DFT results

β-Si3N4(0001) with 6.0 NH2 and 6.0 NH per nm², N atom (in a molecule with no bond to the surface; bonded to 2 C and Ti; accepting an H bond from N; one of 4 alike) of intact adsorbed Ti(NMe2)4, coverage 0.67 per nm² / PBEsol ΔSCF on r²SCAN+rVV10 geometries (remark: not checked against measurements) / N 1s XPS chemical shift vs. N bonded to 2 C and Ti in gas-phase Ti[N(CH3)2]4 -0.68 eV
bilayer of a-HfO2 on top of a-In3GaZn2O8, In atom (bonded to 4 O at 2.06 to 2.35 Å and 1 In at 2.82 Å; 2.0 Å from the defect's centre; 3.8 Å into the amorphous In3GaZn2O8 from the interface) at an O vacancy (charge 0; 4.0 Å into the amorphous In3GaZn2O8 from the interface) in a stack / r²SCAN ΔSCF on HSE06 geometries (remark: atoms' shifts narrowly missed their lab check; one small model of the interface; includes a wider rearrangement of the stack; atoms move off their sites; the defect has rebonded away from its first site) / ΔEB(In 3d) relative to the same atom in the defect-free system -0.46 eV
carbon on the oxygen site with added hydrogen near the interface of a-HfO2 on a-InGaZn4O7, 0.2 Å into the amorphous HfO2 from interface 1 / HSE (remark: one site in one model; its depth differs with its charge) / net spin moment of the cell at charge 0 1 μB / Hirshfeld spin moment of the C atom carrying the most spin, charge state 0 0.52 μB
amorphous In-Zn oxide (In:Zn = 1:5), Zn atom (neighbours O at 1.93, 1.94, 1.96 and 2.08 Å; nearest metal Zn at 2.67 Å; 3.89 Å from the defect) at interstitial H (charge +1; as a hydroxyl; nearest metals Zn at 2.4 Å, Zn at 2.5 Å, Zn at 2.5 Å, Zn at 2.6 Å and Zn at 2.6 Å) / HSE06 ΔSCF on r²SCAN geometries (remark: not checked against measurements; a learned potential made the glass; includes a lasting rearrangement of the glass; without the cell's charged background, about 0.2 eV higher per unit of positive charge) / ΔEB(Zn 2p) with respect to the pristine-film Zn average -0.09 eV
hexagonal 2H-WS2 (P63/mmc) with W sites 4.17% occupied by Zr (7.7×10²⁰ dopants/cm³), bulk layered crystal, periodic array of neutral dopants, at the undoped r2SCAN+rVV10 lattice, no spin-orbit coupling / HSE06 on r²SCAN+rVV10 geometries (remark: not checked against measurements; the valence band edge is ill-defined) / energy shift upon doping of the lowest component of the split valence band maximum -0.705 eV / share of the valence-band-edge spectral weight in the lowest split level 15 % / dopant-induced energy shift of the second-lowest-lying state split from the valence-band edge 0.269 eV / share of the valence-band-edge spectral weight in the second-lowest split level 83 %
alpha-quartz silicon dioxide in P3_221, No. 154, Na interstitial next to Ge at the Si position, charge 0, spin 1/2, about C1 symmetry, nucleus: O with 1 Si at 1.60 Å, 1 Ge at 1.91 Å and 1 Na at 2.41 Å, 1.91 Å from the atom with the most spin / HSE (remark: this charge is never the stable one) / ¹⁷O A_iso -125 MHz / anisotropic ¹⁷O hyperfine coupling constant b (A∥ = a + 2b) -28.4 MHz / ¹⁷O quadrupolar coupling constant CQ 4.16 MHz / quadrupolar asymmetry parameter ηQ 0.89 / Voronoi atomic spin population ρ 0.175 electrons / atomic s spin population ρs (PAW sphere) 0.015 electrons
amorphous indium gallium oxide with an atomic In:Ga ratio of 2:1, O atom (bonded to 3 In and 1 Ga; 2.39 Å from the defect) at interstitial H (charge -1; as H on metal; nearest metals In at 1.8 Å, In at 2.0 Å, In at 2.1 Å, Ga at 3.2 Å and In at 3.5 Å) / r²SCAN (remark: not checked against measurements; a learned potential made the glass; usually not the lowest form at this charge; without the cell's charged background, about 0.2 eV higher per unit of positive charge; with the core hole its sign may differ) / initial-state oxygen 1s core-electron binding energy minus its mean value in the film without defects 0.25 eV / initial-state O 1s core-level binding energy shift relative to the same atom in the defect-free structure -0.23 eV
hydroxylated anatase TiO2(001) at a terminal OH coverage of 4.7 nm⁻², C atom (in C8H20N2Ti; bonded to 2 H, N and C; one of 4 alike) of the adsorbed product of the step O-H* + O-Ti(NEt2)3* → (O)2Ti(NEt2)2* + HNEt2 (earlier: Ti(NEt2)4 binds at O-H and loses NEt2 as HNEt2), coverage 0.78 per nm² / HSE06 ΔSCF on r²SCAN+rVV10 geometries (remark: not checked against measurements; the real surface's full reconstruction is left out; the product may have lower forms) / core-level C 1s binding-energy shift (relative to C bonded to 2 H, N and C in gaseous Ti(NEt2)4) 0.33 eV
amorphous In-Ga-Zn oxide (In:Ga:Zn = 1:3:6), Ga atom (bonded to 4 O; 3.89 Å from the defect) at interstitial H (charge -1; as H on metal; nearest metals Zn at 1.6 Å, Zn at 1.7 Å, Zn at 2.8 Å, Zn at 2.8 Å and Ga at 2.9 Å) / LAK on r²SCAN geometries (remark: such values missed their lab check; a learned potential made the glass; usually not the lowest form at this charge; includes a lasting rearrangement of the glass; the sign means little, as η is near 1) / gallium-71 quadrupolar coupling C_Q -10.2 MHz
subsurface interstitial F under the Al-terminated γ-TiAl(110) surface, indices of the four-atom cell, the most weakly bound atom of an adsorbed layer of 4.4 F atoms/nm² (3 per cell), with the others left on the surface, most stable site up to 2.15 Å deep / RPBE on rescaled rev-vdW-DF2 geometries (remark: the same calculation in rev-vdW-DF2 missed its lab check on pure metals) / energy referenced to fluorine adsorbed on the surface 2.62 eV
amorphous 2:1:3 indium-gallium-zinc oxide, O atom (of a hydroxyl; neighbours Zn at 2.03 Å (which has 4 O), In at 2.16 Å (5 O), In at 2.41 Å (6 O); H at 1.019 Å; 1.02 Å from the defect) at interstitial H (charge +1; as a hydroxyl; nearest metals Zn at 2.4 Å, Zn at 2.4 Å, In at 2.7 Å, In at 2.8 Å and In at 2.8 Å) / LAK with a full core hole on r²SCAN geometries (remark: such values missed their lab check; a learned potential made the glass) / ΔE_onset (O K-edge XAS, relative to the same atom without the defect) 1.70 eV / centre-of-gravity shift of the O K-edge absorption spectrum with respect to the same atom in the defect-free cell 1.43 eV
bare AlAs(110) surface, reaction N (adatom) + As (top layer) → N (top layer) + As (adatom) (incorporation of an adatom), 1.36 nm² cell / RPBE//r²SCAN+rVV10 (remark: not checked against measurements; includes a rearrangement of the surface) / incorporation energy ΔE (exothermic negative) -1.43 eV
diffusion of the interstitial B along the coincidence interface of Al3Sc(111) with Ti-terminated TiN(111), matched at 1:4 surface cells, rotated by 0°, TiN strained by -3.4% and -3.4% / RPBE (remark: the same calculation in r2SCAN missed its lab check; an idealized interface) / migration energy barrier in the [10-1] direction 1.30 eV / migration energy barrier in the [-12-1] direction 1.30 eV / excess migration barrier over bulk for the easiest direction -0.26 eV / migration barrier in the easiest direction minus the bulk's, plus the segregation energy -0.67 eV
clean rutile GeO2 (110) surface, ordered monolayer of the carboxylic acid C11H5F17O2 (R-COOH → RCOO* + H*, R = 1H,1H,2H,2H-perfluorodecyl, H* on a surface anion), 3.74 molecules per nm², 2 per cell / optB88-vdW on rev-vdW-DF2 geometries (remark: this kind of calculation missed its lab check; sensitive to the slab's thickness; such changes were mostly too negative) / ΔΦ (vacuum level shift, no band bending) -0.43 eV
magnesia, Hf at the Mg position, charge 0, spin 1, about C2h symmetry, nucleus: Mg with 6 O at 2.07 to 2.11 Å, 3.05 Å from the atom with the most spin, mean of 2 alike / PBEsol on HSE06 geometries (remark: another electronic state than HSE06's; not a gapped ground state in this method; the sign means little, as η is near 1) / ²⁵Mg quadrupolar coupling constant CQ -1.90 MHz
bare Rh(111) slab, Cl atom (bonded to 3 Rh of the surface) of the adsorbed product of the step WCl5 → WCl4* + Cl*, coverage 1.01 per nm² / r²SCAN ΔSCF on r²SCAN+rVV10 geometries (remark: not checked against measurements; the product may have lower forms) / BE(Cl 2p3/2) + Φ(adsorbate-free surface) − BE(Cl 2p3/2, Cl bonded to H in HCl gas) -3.72 eV / Cl 2p3/2 BE shift, initial-state part (adsorbate-free surface WF added, reference: Cl bonded to H in gas-phase HCl) 0.96 eV / Cl 2p3/2 BE shift due to final-state effects, referenced to Cl bound to H in HCl vapor (WF of the adsorbate-free surface added to the BE) -4.68 eV
gaseous W(NHSi(OSiH3)3)Cl4 / ωB97M-V//ωB97X-D3(BJ) / multiplicity of the most stable spin state 2
CH3* → CH2* + H* on Co/Si-terminated CoSi2(110) / r²SCAN+rVV10//rev-vdW-DF2 (remark: not checked against measurements) / surface reaction energy ΔE, each adsorbate in its own cell -0.19 eV
amorphous gallium zinc oxide with an atomic Ga:Zn ratio of 1:5, Ga atom (bonded to 4 O; 2.86 Å from the defect) at interstitial H (charge -1; as H on metal; nearest metals Zn at 1.7 Å, Zn at 1.7 Å, Ga at 2.9 Å, Zn at 3.2 Å and Zn at 3.2 Å) / r²SCAN (remark: such values missed their lab check; a learned potential made the glass; usually not the lowest form at this charge; the sign means little, as η is near 1) / gallium-71 quadrupolar coupling C_Q 15.4 MHz / ηQ 0.97
polar orthorhombic (Pca21) Hf0.25Zr0.75O2 with Gd on 6.25% of the cation sites and compensating vacancies on 1.56% of the O sites, stress-free, one quasi-random Zr23Hf7Gd2O63 cell, uniform polarization reversal with oxygen crossing the cation planes, through Pbcm / GGA-PBEsol (remark: not checked against measurements) / energy barrier to polarisation reversal, ΔEb 137.6 meV per formula unit / relative energy of the reversed state (initial state = 0, dopants not redistributed) 3.0 meV per formula unit / spontaneous polarization Ps (half the switched charge along c) 65.9 μC cm⁻²
amorphous Ga-Zn oxide (Ga:Zn = 5:1), O atom (neighbours Ga at 1.83 Å (which has 4 O), Ga at 1.90 Å (4 O), Zn at 1.95 Å (4 O)), defect-free, quenched sample 7, 1 eV broadening, energy scale calibrated to ZnO's measured peak / LAK with a full core hole on r²SCAN geometries (remark: not checked against measurements; a learned potential made the glass) / maximum cross section σ_max of the sole O K-edge absorption peak 1.12 Mb
SiH2Cl2* → SiHCl2* + H* on Si-terminated TaSi2(10-12) with 11.8 Si/nm² preadsorbed, 1.53 nm² cell / RPBE//rev-vdW-DF2 (remark: not checked against measurements) / surface reaction energy ΔE, each adsorbate in its own cell -1.24 eV
gallium(III) phosphide, Cr at the Ga position, charge -2, spin 5/2, about Td symmetry, nucleus: Ga with 4 P at 2.36 to 2.37 Å, 5.44 Å from the atom with the most spin, mean of 6 alike / PBEsol on HSE06 geometries (remark: the isotropic part lacks core polarization) / Fermi contact term for ⁶⁹Ga 1.51 MHz / ⁶⁹Ga anisotropic hyperfine parameter b (A∥ = a + 2b) 0.08 MHz
amorphous 3:2:1 indium-gallium-zinc oxide, O atom (bonded to 1 In, 1 Ga and 1 Zn; 1.46 Å from the defect) at interstitial H (charge +1; as a hydroxyl; nearest metals Ga at 2.3 Å, Zn at 2.5 Å, Ga at 2.7 Å, In at 2.7 Å and Ga at 3.0 Å) / r²SCAN (remark: such values missed their lab check; a learned potential made the glass) / ¹⁷O quadrupole coupling constant (C_Q) -3.16 MHz / ηQ 0.79